Simulation summary

[r2SCAN] Sn₂CoLa₂ in C2/m, no. 12: T_N = 98 K, magnetic ordering temperature in the mean-field approximation = 128 K, Curie-Weiss temperature θ_CW = 8.7 K, magnon energy bandwidth = 105 meV, maximum magnon velocity = 38 km/s
[r²SCAN+U] Pd₂EuSi₂ in I4/mmm, no. 139: T_N = 60 K, magnetic ordering temperature in the mean-field approximation = 71 K, Curie-Weiss temperature θ_CW = -4.4 K, magnon energy bandwidth = 6.0 meV [experiment: Curie-Weiss temperature 3 K]
[r2SCAN] Al₂PtSc₈ in Immm, no. 71: T_N = 274 K, magnetic ordering temperature in the mean-field approximation = 392 K, Curie-Weiss temperature θ_CW = 284 K, magnon energy bandwidth = 436 meV, maximum magnon velocity = 29 km/s
[r2SCAN] InMn₂Cs₃Br₉ in P-3m1, no. 164: T_N = 131 K, magnetic ordering temperature in the mean-field approximation = 187 K, Curie-Weiss temperature θ_CW = 42 K, maximum magnon velocity = 9.1 km/s
[r²SCAN+rVV10] C18H12Br2MnN6 in P-1: T_N = 0.17 K
[r2SCAN] Pd₃MnTi₄ in P4/mmm, no. 123: T_N = 161 K
[r2SCAN] Ta6FeAs2 in P-62m (remark: The state that began with all its spins parallel has lost its moments, and lies 0.99 meV per spin above this order in r2SCAN, which is far less than parallel spins do in the model. So its spins don't follow the model, and none of these values can be relied on): T_N = 44 K, magnetic ordering temperature in the mean-field approximation = 65 K, Curie-Weiss temperature θ_CW = -89 K
[r2SCAN] FeRhSe4 in P21/c: T_N = 254 K, magnetic ordering temperature in the mean-field approximation = 368 K, maximum magnon velocity = 14 km/s, slowest magnon speed = 8.1 km/s